Compound & Space group & Functional & Result \\
\hline
TlCuPu2Se4 & Cmcm & r2SCAN+rVV10 & electron DOS mass m_de 6.2 m_e; CB effective density of states at 300 K 3.9e+20 cm⁻³; spacing of the two lowest conduction bands in the spin channel of the CBM 0.00 eV; m_h* 2.1 m_e; density-of-states mass m_d* for holes 2.4 m_e; valence band effective density of states N_v at 300 K 9.3e+19 cm⁻³ \\
CdBe2Se3 & Fdd2 & DFT-r2SCAN & V_zz(Cd) 2.97 ×10²¹ V/m²; EFG asymmetry (Cd) 0.03 \\
Hg3GeO2F6 & P-3m1 & r2SCAN+rVV10 & electron effective mass m* 0.61 m_e \\
Na3Sc3ZrSe8 & R-3m & DFT-r2SCAN & Bader volume averaged over Na sites 9.5 Å^3; Bader volume averaged over Sc sites 10.7 Å^3; Bader volume averaged over Zr sites 13.4 Å^3; Bader volume averaged over Se sites 36.2 Å^3 \\